a shorted capacitor of polar (Pca21) Hf0.5Zr0.5O2 (111) between Ru(0001) electrodes, 6 cation planes thick, ordered alloy, hcp Ru strained to fit the film, abrupt single-domain model, polarization counted from cubic fluorite, polarized from bottom to top, with one added H atom just under cation plane 2 from the bottom (by its place in the cubic fluorite), one per 45 Å², neutral cell by r2SCAN+rVV10 (remark: not checked against measurements) => formation energy of the added H (relative to H2 at 0 K, uncorrected) 0.54 eV, number of electrons that the defect gives the bottom electrode's own atoms (Bader) 0.23, number of electrons that the defect gives the top electrode's own atoms (Bader) 0.06, Bader charge of the added H 0.61 e